DFT results

According to r²SCAN+rVV10, SrCaCu2Sb4 (space group P4mm) has a mean atomic volume of 24.7 Å^3/atom.